At the r2SCAN level, an In atom (bonded to 5 O; 2.89 Å from the defect) at interstitial H (charge +1; as a hydroxyl; nearest metals Ga at 2.3 Å, In at 2.6 Å, In at 2.7 Å, In at 2.9 Å and In at 2.9 Å) in a-InGaZnO (In:Ga:Zn = 2:3:1) (remark: not checked against measurements; a learned potential made the glass; without the cell's charged background, about 0.2 eV higher per unit of positive charge; with the core hole its sign may differ) shows an In 1s binding energy shift without final-state effects, relative to the In average in the defect-free film of 0.21 eV and an initial-state In 1s core-level binding energy shift relative to the same atom in the defect-free structure of 0.06 eV. At the r2SCAN level, an In atom (bonded to 6 O; 2.81 Å from the defect) at interstitial H (charge -1; as H on metal; nearest metals In at 1.8 Å, In at 1.9 Å, In at 2.8 Å, Ga at 3.1 Å and In at 3.5 Å) in amorphous In-Ga-Zn oxide (In:Ga:Zn = 5:1:6) (remark: not checked against measurements; a learned potential made the glass; usually not the lowest form at this charge; includes a lasting rearrangement of the glass; without the cell's charged background, about 0.2 eV higher per unit of positive charge; with the core hole its sign may differ) shows an In 1s binding energy shift without final-state effects, relative to the In average in the defect-free film of -0.26 eV and an initial-state In 1s core-level binding energy shift relative to the same atom in the defect-free structure of -0.14 eV. At the r2SCAN level, an In atom (bonded to 5 O and 1 H; to 5 O without the defect; 2.18 Å from the defect) at an O vacancy with one H 2.3 Å away (charge -1; as H on metal; the missing O was bonded to 3 In; the metals nearest to the vacant site are In at 1.3 Å, In at 2.0 Å, In at 2.5 Å, In at 3.7 Å and In at 3.8 Å) in amorphous indium-gallium oxide (3:1 In:Ga) (remark: not checked against measurements; a learned potential made the glass; the structure isn't a minimum in HSE06; it may ionize in a larger cell; metals trap two of the electrons, and in HSE06 such forms are almost never as stable as charge +1; without the cell's charged background, about 0.2 eV higher per unit of positive charge; with the core hole its sign may differ) shows an In 1s binding energy shift without final-state effects, relative to the In average in the defect-free film of -0.13 eV and an initial-state In 1s core-level binding energy shift relative to the same atom in the defect-free structure of -0.17 eV. According to r2SCAN, an In atom (bonded to 5 O; 3.93 Å from the defect) at an O vacancy (charge +2; the missing O was bonded to 1 In and 2 Ga; nearest metals Ga at 2.1 Å, In at 2.1 Å, Ga at 2.2 Å, Ga at 2.6 Å and Ga at 3.4 Å) in amorphous In-Ga oxide (In:Ga = 1:2) (remark: not checked against measurements; a learned potential made the glass; without the cell's charged background, about 0.2 eV higher per unit of positive charge; with the core hole its sign may differ) has an In 1s binding energy shift without final-state effects, relative to the In average in the defect-free film of 0.49 eV. At the r2SCAN level, an In atom (bonded to 6 O; 3.22 Å from the defect) at an O vacancy holding two H (charge +2; as one H on metal and a hydroxyl; the missing O was bonded to 2 In and 2 Ga; nearest metals Ga at 1.9 Å, In at 2.2 Å, In at 2.3 Å, Ga at 3.3 Å and Ga at 3.5 Å) in amorphous In-Ga oxide (In:Ga = 2:1) (remark: not checked against measurements; a learned potential made the glass; without the cell's charged background, about 0.2 eV higher per unit of positive charge; with the core hole its sign may differ) shows an In 1s binding energy shift without final-state effects, relative to the In average in the defect-free film of -0.45 eV and an initial-state In 1s core-level binding energy shift relative to the same atom in the defect-free structure of 0.01 eV. According to r2SCAN, an In atom (bonded to 5 O; 2.97 Å from the defect) at an O vacancy holding one H (charge -1; as H on metal; the missing O was bonded to 3 In; nearest metals In at 1.7 Å, In at 2.3 Å, In at 2.5 Å, In at 3.0 Å and In at 3.0 Å) in amorphous In-Zn oxide (In:Zn = 2:1) (remark: not checked against measurements; a learned potential made the glass; the structure isn't a minimum in HSE06; it may ionize in a larger cell; metals trap two of the electrons, and in HSE06 such forms are almost never as stable as charge +1; without the cell's charged background, about 0.2 eV higher per unit of positive charge; with the core hole its sign may differ) has an In 1s binding energy shift without final-state effects, relative to the In average in the defect-free film of 0.20 eV and an initial-state In 1s core-level binding energy shift relative to the same atom in the defect-free structure of 0.16 eV. At the r2SCAN level, an In atom (bonded to 6 O; 3.17 Å from the defect) at interstitial H (charge +1; as a hydroxyl; nearest metals Ga at 2.4 Å, In at 2.5 Å, Zn at 2.6 Å, Zn at 2.7 Å and In at 3.2 Å) in amorphous In-Ga-Zn oxide (In:Ga:Zn = 2:1:3) (remark: not checked against measurements; a learned potential made the glass; includes a lasting rearrangement of the glass; without the cell's charged background, about 0.2 eV higher per unit of positive charge; with the core hole its sign may differ) shows an In 1s binding energy shift without final-state effects, relative to the In average in the defect-free film of 0.03 eV and an initial-state In 1s core-level binding energy shift relative to the same atom in the defect-free structure of -0.07 eV. At the r2SCAN level, an In atom (bonded to 5 O; 3.90 Å from the defect) at an O vacancy holding two H (charge +2; as one H on metal and a hydroxyl; the missing O was bonded to 3 In and 1 Zn; nearest metals In at 2.1 Å, In at 2.3 Å, Zn at 2.3 Å, In at 2.6 Å and Ga at 3.3 Å) in a-InGaZnO (In:Ga:Zn = 4:1:1) (remark: not checked against measurements; a learned potential made the glass; without the cell's charged background, about 0.2 eV higher per unit of positive charge; with the core hole its sign may differ) shows an In 1s binding energy shift without final-state effects, relative to the In average in the defect-free film of 0.15 eV and an initial-state In 1s core-level binding energy shift relative to the same atom in the defect-free structure of 0.08 eV. At the r2SCAN level, an In atom (bonded to 5 O; 2.69 Å from the defect) at an O vacancy (charge +2; the missing O was bonded to 4 In; nearest metals In at 2.3 Å, In at 2.7 Å, In at 2.7 Å, In at 2.8 Å and In at 3.4 Å) in amorphous indium-zinc oxide (5:1 In:Zn) (remark: not checked against measurements; a learned potential made the glass; without the cell's charged background, about 0.2 eV higher per unit of positive charge; with the core hole its sign may differ) shows an In 1s binding energy shift without final-state effects, relative to the In average in the defect-free film of 0.77 eV and an initial-state In 1s core-level binding energy shift relative to the same atom in the defect-free structure of 0.24 eV. According to r2SCAN, an In atom (bonded to 6 O; to 5 O without the defect; 3.45 Å from the defect) at interstitial H (charge -1; as a hydroxyl; nearest metals Zn at 2.6 Å, In at 2.7 Å, In at 3.0 Å, In at 3.1 Å and In at 3.1 Å) in a-InGaZnO (In:Ga:Zn = 2:1:1) (remark: not checked against measurements; a learned potential made the glass; metals trap two of the electrons, and in HSE06 such forms are almost never as stable as charge +1; includes a lasting rearrangement of the glass; without the cell's charged background, about 0.2 eV higher per unit of positive charge; with the core hole its sign may differ) has an In 1s binding energy shift without final-state effects, relative to the In average in the defect-free film of -0.25 eV and an initial-state In 1s core-level binding energy shift relative to the same atom in the defect-free structure of -0.14 eV. At the r2SCAN level, an In atom (neighbours O at 2.09, 2.13, 2.20, 2.25, 2.27 and 2.32 Å; nearest metal Zn at 2.95 Å) in amorphous indium-zinc oxide (1:2 In:Zn) (quenched, defect-free, sample ID 5) (remark: not checked against measurements; a learned potential made the glass) shows an In 1s binding energy shift without final-state effects, relative to the In average in the defect-free film of -0.19 eV. According to r2SCAN, an In atom (bonded to 5 O; 2.69 Å from the defect) (the higher in shift of 2 such) at interstitial H (charge +1; as a hydroxyl; nearest metals Zn at 2.4 Å, Zn at 2.5 Å, In at 2.6 Å, In at 2.7 Å and In at 2.7 Å) in amorphous indium-zinc oxide (1:3 In:Zn) (remark: not checked against measurements; a learned potential made the glass; without the cell's charged background, about 0.2 eV higher per unit of positive charge; with the core hole its sign may differ) has an In 1s binding energy shift without final-state effects, relative to the In average in the defect-free film of 0.23 eV and an initial-state In 1s core-level binding energy shift relative to the same atom in the defect-free structure of 0.17 eV. According to r2SCAN, an In atom (bonded to 5 O; 3.96 Å from the defect) at interstitial H (charge +1; as a hydroxyl; nearest metals Ga at 2.5 Å, Ga at 2.5 Å, Zn at 2.9 Å, In at 3.0 Å and In at 4.0 Å) in a-InGaZnO (In:Ga:Zn = 1:2:1) (remark: not checked against measurements; a learned potential made the glass; includes a lasting rearrangement of the glass; without the cell's charged background, about 0.2 eV higher per unit of positive charge; with the core hole its sign may differ) has an In 1s binding energy shift without final-state effects, relative to the In average in the defect-free film of 0.24 eV and an initial-state In 1s core-level binding energy shift relative to the same atom in the defect-free structure of -0.01 eV. According to r2SCAN, an In atom (with a share of the trapped electrons; neighbours O at 2.15, 2.18, 2.23, 2.53 and 2.65 Å; nearest metal Zn at 3.13 Å; 1.75 Å from the defect) at an O vacancy (charge 0; the missing O was bonded to 2 In and 2 Zn; nearest metals In at 1.6 Å, In at 1.8 Å, Zn at 2.3 Å, Zn at 2.5 Å and Zn at 3.2 Å) in a-InGaZnO (In:Ga:Zn = 3:1:1) (remark: not checked against measurements; a learned potential made the glass; includes a lasting rearrangement of the glass; with the core hole its sign may differ) has an In 1s binding energy shift without final-state effects, relative to the In average in the defect-free film of 0.60 eV and an initial-state In 1s core-level binding energy shift relative to the same atom in the defect-free structure of 0.22 eV. According to r2SCAN, an In atom (bonded to 5 O; 3.34 Å from the defect) at an O vacancy (charge +2; the missing O was bonded to 3 In and 1 Zn; nearest metals Zn at 2.1 Å, In at 2.5 Å, In at 2.6 Å, In at 2.8 Å and Zn at 3.1 Å) in a-InGaZnO (In:Ga:Zn = 5:1:3) (remark: not checked against measurements; a learned potential made the glass; includes a lasting rearrangement of the glass; without the cell's charged background, about 0.2 eV higher per unit of positive charge; with the core hole its sign may differ) has an In 1s binding energy shift without final-state effects, relative to the In average in the defect-free film of -0.08 eV and an initial-state In 1s core-level binding energy shift relative to the same atom in the defect-free structure of -0.27 eV. According to r2SCAN, an In atom (bonded to 5 O; 2.79 Å from the defect) at an O vacancy with one H 2.7 Å away (charge -1; as H on metal; the missing O was bonded to 3 In; the metals nearest to the vacant site are Ga at 1.6 Å, In at 2.1 Å, In at 2.1 Å, In at 2.2 Å and In at 3.9 Å) in a-InGaZnO (In:Ga:Zn = 10:1:1) (remark: not checked against measurements; a learned potential made the glass; it may ionize in a larger cell; metals trap two of the electrons, and in HSE06 such forms are almost never as stable as charge +1; without the cell's charged background, about 0.2 eV higher per unit of positive charge; with the core hole its sign may differ) has an In 1s binding energy shift without final-state effects, relative to the In average in the defect-free film of 0.19 eV and an initial-state In 1s core-level binding energy shift relative to the same atom in the defect-free structure of 0.05 eV. At the r2SCAN level, an In atom (bonded to 5 O; 3.86 Å from the defect) at interstitial H (charge -1; as a hydroxyl; nearest metals In at 2.4 Å, Ga at 2.6 Å, In at 2.8 Å, Ga at 3.1 Å and Ga at 3.3 Å) in amorphous indium-gallium oxide (1:1 In:Ga) (remark: not checked against measurements; a learned potential made the glass; metals trap two of the electrons, and in HSE06 such forms are almost never as stable as charge +1; without the cell's charged background, about 0.2 eV higher per unit of positive charge; with the core hole its sign may differ) shows an In 1s binding energy shift without final-state effects, relative to the In average in the defect-free film of 0.23 eV and an initial-state In 1s core-level binding energy shift relative to the same atom in the defect-free structure of 0.03 eV. At the r2SCAN level, an In atom (bonded to 6 O; 2.51 Å from the defect) at interstitial H (charge -1; as a hydroxyl; nearest metals In at 2.5 Å, In at 2.6 Å, In at 2.6 Å, In at 2.7 Å and In at 3.0 Å) in amorphous In2O3 (remark: not checked against measurements; a learned potential made the glass; it may ionize in a larger cell; metals trap two of the electrons, and in HSE06 such forms are almost never as stable as charge +1; includes a lasting rearrangement of the glass; without the cell's charged background, about 0.2 eV higher per unit of positive charge; with the core hole its sign may differ) shows an In 1s binding energy shift without final-state effects, relative to the In average in the defect-free film of 0.09 eV and an initial-state In 1s core-level binding energy shift relative to the same atom in the defect-free structure of 0.27 eV. At the r2SCAN level, an In atom (bonded to 6 O; 3.23 Å from the defect) at an O vacancy with one H 2.1 Å away (charge -1; as H on metal; the missing O was bonded to 1 Ga and 3 Zn; the metals nearest to the vacant site are Ga at 1.5 Å, Zn at 1.7 Å, Zn at 1.8 Å, Zn at 2.0 Å and Zn at 3.3 Å) in a-InGaZnO (In:Ga:Zn = 1:1:2) (remark: not checked against measurements; a learned potential made the glass; it may ionize in a larger cell; metals trap two of the electrons, and in HSE06 such forms are almost never as stable as charge +1; without the cell's charged background, about 0.2 eV higher per unit of positive charge; with the core hole its sign may differ) shows an In 1s binding energy shift without final-state effects, relative to the In average in the defect-free film of -0.08 eV and an initial-state In 1s core-level binding energy shift relative to the same atom in the defect-free structure of 0.05 eV. At the r2SCAN level, an In atom (bonded to 6 O; 3.87 Å from the defect) at an O vacancy (charge +2; the missing O was bonded to 3 Ga; nearest metals Ga at 1.4 Å, Ga at 2.2 Å, Ga at 2.4 Å, Ga at 3.4 Å and Ga at 3.5 Å) in amorphous indium-gallium oxide (1:5 In:Ga) (remark: not checked against measurements; a learned potential made the glass; the structure isn't a minimum in HSE06; includes a lasting rearrangement of the glass; without the cell's charged background, about 0.2 eV higher per unit of positive charge; with the core hole its sign may differ) shows an In 1s binding energy shift without final-state effects, relative to the In average in the defect-free film of -0.19 eV and an initial-state In 1s core-level binding energy shift relative to the same atom in the defect-free structure of 0.31 eV. At the r2SCAN level, an In atom (bonded to 6 O; 3.82 Å from the defect) at an O vacancy holding two H (charge 0; as two H on metals; the missing O was bonded to 2 In and 2 Zn; nearest metals In at 2.0 Å, Zn at 2.1 Å, Zn at 2.2 Å, In at 2.9 Å and Ga at 3.1 Å) in a-InGaZnO (In:Ga:Zn = 1:1:4) (remark: not checked against measurements; a learned potential made the glass; with the core hole its sign may differ) shows an In 1s binding energy shift without final-state effects, relative to the In average in the defect-free film of 0.29 eV and an initial-state In 1s core-level binding energy shift relative to the same atom in the defect-free structure of -0.06 eV. At the r2SCAN level, an In atom (bonded to 5 O; to 6 O without the defect; 2.46 Å from the defect) at an O vacancy (charge 0; the missing O was bonded to 4 In; nearest metals In at 1.4 Å, In at 2.0 Å, In at 2.4 Å, In at 2.5 Å and Zn at 3.3 Å) in amorphous In-Zn oxide (In:Zn = 1:1) (remark: not checked against measurements; a learned potential made the glass; with the core hole its sign may differ) shows an In 1s binding energy shift without final-state effects, relative to the In average in the defect-free film of 0.59 eV and an initial-state In 1s core-level binding energy shift relative to the same atom in the defect-free structure of 0.46 eV. According to r2SCAN, an In atom (neighbours O at 2.12, 2.14, 2.16, 2.18, 2.19 and 2.19 Å; nearest metal Ga at 2.95 Å) in a-InGaZnO (In:Ga:Zn = 3:2:1) (quenched, defect-free, sample ID 3) (remark: not checked against measurements; a learned potential made the glass) has an In 1s binding energy shift without final-state effects, relative to the In average in the defect-free film of -0.57 eV. According to r2SCAN, an In atom (bonded to 6 O; to 5 O without the defect; 2.49 Å from the defect) at interstitial H (charge +1; as a hydroxyl; nearest metals Ga at 2.4 Å, In at 2.5 Å, In at 2.5 Å, Zn at 2.7 Å and Ga at 2.9 Å) in a-InGaZnO (In:Ga:Zn = 1:3:2) (remark: not checked against measurements; a learned potential made the glass; without the cell's charged background, about 0.2 eV higher per unit of positive charge; with the core hole its sign may differ) has an In 1s binding energy shift without final-state effects, relative to the In average in the defect-free film of 0.37 eV and an initial-state In 1s core-level binding energy shift relative to the same atom in the defect-free structure of 0.01 eV.